Calculated properties

K2LaHoS4 (P2/m) by r²SCAN+rVV10 → V/N 26.9 Å³ per atom
CrTa2SeS5 (Cm) by r²SCAN+rVV10 → V/N 19.5 Å³ per atom